Computed values

crystal; space group; case; method; remark; result; expt.
P42/nmc-phase ZrO₂ whose cation sites are 3.12% Mg and whose O sites are 1.56% vacant, the vacancies compensating the dopant; -; epitaxially strained to the (001) plane of the polar phase at -2% biaxial strain, in its own lowest-energy orientation, single Zr₃₁MgO₆₃ SQS; GGA-PBEsol; not checked against measurements; calculated bandgap energy (counting any defect levels) 3.86 eV; -
La-doped layered hexagonal Al₀.₇₅Sc₀.₂₅N (16.7% of cation sites, layers held flat); -; stress-free, Al₂₈Sc₁₂La₈N₄₈ SQS supercell, one configuration; HSE06 on r²SCAN+rVV10 geometries; this method missed its lab check; calculated bandgap energy (counting any defect levels) 2.32 eV; -
perovskite phase of SrHfO₃; -; (001) epilayer, 0% equibiaxial strain, Pnma; GGA-PBEsol; not checked against measurements; calculated bandgap energy 4.18 eV; -
tetragonal P42/nmc HfO₂ with Si substituting 6.25% of the cations; -; epitaxially strained to the (111) plane of the polar phase at -2% biaxial strain, in its own lowest-energy orientation, single Hf₃₀Si₂O₆₄ SQS; GGA-PBEsol; "not checked against measurements; the tetragonal cell is distorted, and is tetragonal only on average"; calculated bandgap energy (counting any defect levels) 4.49 eV; -
wurtzite AlN with 8.33% Y on the cation sublattice; -; (0001) film, biaxial strain ε = +2%, one quasi-random cation arrangement in an Al₄₄Y₄N₄₈ cell; LDA; the same calculation in HSE06 missed its lab check; calculated bandgap energy (counting any defect levels) 3.61 eV; -
P42/nmc-phase HfO₂ whose cation sites are 3.12% La and whose anion sites are 1.56% F; -; stress-free, Hf₃₁LaO₆₃F SQS supercell, one configuration; HSE; "not checked against measurements; the tetragonal cell is distorted, and is tetragonal only on average"; calculated bandgap energy (counting any defect levels) 6.28 eV; -
tetragonal (P42/nmc) Hf0.5Zr0.5O2 with Ca on 6.25% of the cation sites and compensating vacancies on 3.12% of the O sites; -; clamped to the polar phase's (111) plane at -2% biaxial strain, in its own lowest orientation, one quasi-random Hf15Zr15Ca2O62 cell; r²SCAN+rVV10; "not checked against measurements; the tetragonal cell is distorted, and is tetragonal only on average"; calculated bandgap energy (counting any defect levels) 4.27 eV; -
wurtzite GaN with 25% B on the cation sublattice; -; stress-free, Ga₃₆B₁₂N₄₈ SQS supercell, one configuration; HSE06 on r²SCAN+rVV10 geometries; this method missed its lab check; calculated bandgap energy (counting any defect levels) 3.86 eV; -
zincblende AlP; F4̄3m; -; rev-vdW-DF2; "has imaginary modes; on a k-mesh that can miss the band edges"; calculated bandgap energy 1.62 eV; band gap = 2.43 eV (zincblende, 300 K, indirect)
P21/c HfO₂ with 3.12% of the cations replaced by Ca, charge-balanced by O vacancies at 1.56% site concentration; -; epitaxially strained to the (111) plane of the polar phase at 0% biaxial strain, in its own lowest-energy orientation, single Hf₃₁CaO₆₃ SQS; HSE06 on r²SCAN+rVV10 geometries; "not checked against measurements; the monoclinic phase is strongly distorted"; calculated bandgap energy (counting any defect levels) 5.43 eV; -
wurtzite AlN co-doped with Zn (16.7% of cation sites) and Ta (8.33% of cation sites); -; stress-free, Al₃₆Zn₈Ta₄N₄₈ SQS supercell, one configuration; HSE06 on r²SCAN+rVV10 geometries; this method missed its lab check; calculated bandgap energy (counting any defect levels) 2.70 eV; -
(In,Nb)-codoped HfO₂ in the non-polar Pbcn phase, with In on 3.12% and Nb on 3.12% of cation sites; -; stress-free, Hf₃₀InNbO₆₄ SQS supercell, one configuration; r²SCAN+rVV10; not checked against measurements; calculated bandgap energy (counting any defect levels) 4.10 eV; -
TiO₂ (rutile phase, 8-f.u. supercell, 3 Ti replaced with Te); -; one SQS supercell relaxed to zero stress, C2 symmetry; HSE06 on r²SCAN+rVV10 geometries; not checked against measurements; calculated bandgap energy 3.03 eV; -
tetragonal P42/nmc HfO₂ with Ce substituting 6.25% of the cations; -; epitaxially strained to the (111) plane of the polar phase at +1% biaxial strain, in its own lowest-energy orientation, single Hf₃₀Ce₂O₆₄ SQS; HSE06 on r²SCAN+rVV10 geometries; "not checked against measurements; the tetragonal cell is distorted, and is tetragonal only on average; the atoms moved further after the cell was relaxed, which leaves some stress"; calculated bandgap energy (counting any defect levels) 4.07 eV; -
P42/nmc-phase Hf₀.₅Zr₀.₅O₂ whose cation sites are 9.38% Cd and whose O sites are 4.69% vacant, the vacancies compensating the dopant; -; stress-free, Zr₁₅Hf₁₄Cd₃O₆₁ SQS supercell, one configuration; GGA-PBEsol; "not checked against measurements; the tetragonal cell is distorted, and is tetragonal only on average"; calculated bandgap energy (counting any defect levels) 3.23 eV; -
wurtzite Ga₀.₇₅Sc₀.₂₅N with 12.5% In on the cation sublattice; -; unstressed, one Ga₃₀Sc₁₂In₆N₄₈ SQS, +P to −P along the lowest unconstrained path located, 48 f.u. switched; HSE06 on r²SCAN+rVV10 geometries; -; calculated bandgap energy (at the transition state) 2.99 eV; -
tetragonal (P42/nmc) ZrO2 with La on 12.5% of the cation sites and compensating vacancies on 3.12% of the O sites; -; clamped to the polar phase's (111) plane at -2% biaxial strain, in its own lowest orientation, one quasi-random Zr28La4O62 cell; HSE06 on r²SCAN+rVV10 geometries; "not checked against measurements; the tetragonal cell is distorted, and is tetragonal only on average"; calculated bandgap energy (counting any defect levels) 5.47 eV; -
wurtzite GaN with silicon substituted on 6.25% of cation sites and a compensating cation-vacancy concentration of 2.08% of cation sites; -; stress-free, Ga₄₄Si₃N₄₈ SQS supercell, one configuration; HSE; this method missed its lab check; calculated bandgap energy (counting any defect levels) 2.24 eV; -
three-layer WSe₂/MoSe₂/WSe₂ vdW heterostack with stacking order AbA-BcB-CaC (lowest layer first); -; sites labeled bottom to top, uppercase for anions and lowercase for cations, strained to the same lattice parameter; rev-vdW-DF2 with spin-orbit coupling; not checked against measurements; calculated bandgap energy 0.89 eV; -
wurtzite ZnO with 33.3% Mg on the cation sublattice; -; (0001) film, equibiaxial strain +2%, one SQS realization (Zn₃₂Mg₁₆O₄₈), lowest unconstrained path found for polarization switching in 48 f.u.; HSE06 on r²SCAN+rVV10 geometries; -; calculated bandgap energy (at the transition state) 3.36 eV; -
layered hexagonal (held flat) AlN with Gd on 16.7% of the cation sites; -; clamped to the wurtzite phase's (0001) plane at -1% biaxial strain, one quasi-random Al40Gd8N48 cell; HSE06 on r²SCAN+rVV10 geometries; "this method missed its lab check; 4f levels left out"; calculated bandgap energy (counting any defect levels) 3.40 eV; -
Pca21 Y:ZrO₂ (6.25% Y on the cation sublattice, 1.56% compensating V_O on the O sublattice, dopants filling adjacent (001) cation planes in sequence); -; Zr₃₀Y₂O₆₃ cell at its equilibrium lattice parameters; HSE; not checked against measurements; calculated bandgap energy (counting any defect levels) 5.20 eV; -
antipolar orthorhombic (Pbca) HfO2 with Nb on 3.12% of the cation sites and N on 1.56% of the anion sites; -; stress-free, one quasi-random Hf31NbO63N cell; HSE06 on r²SCAN+rVV10 geometries; not checked against measurements; calculated bandgap energy (counting any defect levels) 4.67 eV; -
wurtzite AlN with Ca on 16.7% of the cation sites and Hf on 16.7% of the cation sites; -; stress-free, one quasi-random Al32Ca8Hf8N48 cell; HSE; this method missed its lab check; calculated bandgap energy (counting any defect levels) 2.97 eV; -
antipolar o-ZrO₂ (Pbca) with Ce substituted at 6.25% of the cation sites; -; epitaxially strained to the (111) plane of the polar phase at -2% biaxial strain, in its own lowest-energy orientation, single Zr₃₀Ce₂O₆₄ SQS; LDA; not checked against measurements; calculated bandgap energy (counting any defect levels) 2.39 eV; -
180° domain wall on the (010) plane of Pca2_1 ZrO₂; -; locally Pbca wall with reversed tetragonal pattern and polar layers in register, biaxial strain +2% across the polar axis; r²SCAN+rVV10; not checked against measurements; "calculated bandgap energy (of a single domain, on the supercell's k-mesh) 4.40 eV; calculated bandgap energy (with the walls, on the supercell's k-mesh) 4.24 eV; ΔE_VBM relative to a single domain -0.01 eV; change in conduction band minimum from the single-domain value -0.17 eV"; -
antipolar orthorhombic (Pbca) ZrO2 with Al on 12.5% of the cation sites, Ge on 6.25% of the cation sites and compensating vacancies on 3.12% of the O sites; -; stress-free, one quasi-random Zr26Al4Ge2O62 cell; HSE06 on r²SCAN+rVV10 geometries; not checked against measurements; calculated bandgap energy (counting any defect levels) 5.01 eV; -
wurtzite GaN with 41.7% Sc on the cation sublattice; -; stress-free, Ga₂₈Sc₂₀N₄₈ SQS supercell, one configuration; HSE06 on r²SCAN+rVV10 geometries; this method missed its lab check; calculated bandgap energy (counting any defect levels) 3.82 eV; -
Ti-substituted Pca2₁ ZrO₂, 12.5% of cation sites; -; (111) film, biaxial strain ε = +2%, one quasi-random cation arrangement in a Zr₂₈Ti₄O₆₄ cell; r²SCAN; "not checked against measurements; the polar phase is strongly distorted"; calculated bandgap energy (counting any defect levels) 3.57 eV; -
wurtzite ZnO with 58.3% Mg on the cation sublattice; -; stress-free, Mg₂₈Zn₂₀O₄₈ SQS supercell, one configuration; r²SCAN; the same calculation in HSE06 missed its lab check; calculated bandgap energy (counting any defect levels) 2.71 eV; -
rocksalt ZnO; -; -; G0W0@PBEsol on r²SCAN+rVV10 geometries; not checked against measurements; calculated bandgap energy 2.67 eV; ZnO (wurtzite, P63mc): band gap = 3.4 eV (300 K)
5-layer stack of WS2 in AbA BcB CbC BcB CaC stacking; -; stacking written from the bottom layer up, anion sites capitalized; LDA; not checked against measurements; calculated bandgap energy 0.94 eV; -